Simulation summary

We ran DFT-PBEsol on tetragonal indium orthotantalate (InTaO4) (I4_1md) (remark: doubtful: two programs disagree under PBEsol) and found that its extinction coefficient at 193 nm is 1.254. We ran DFT-r2SCAN on Na substituting for Ga in wurtzite GaN (P63mc) (1 in 18) (remark: doubtful) and found that its extinction coefficient at 193 nm is 1.038. We ran DFT-r2SCAN on Sr3Ta2O8 (R-3m) (remark: doubtful: two programs disagree under PBEsol) and found that its extinction coefficient at 193 nm is 0.642. We ran BEEF-vdW on orthorhombic InGaTe3 (indium gallium telluride) (Cmc2_1) (remark: doubtful) and found that its extinction coefficient at 193 nm is 2.044. When orthorhombic sodium tetrathioarsenate (Na3AsS4) (Pmn2_1) is calculated with DFT-PBEsol (remark: doubtful: two programs disagree under PBEsol), the extinction coefficient at 193 nm is 1.914.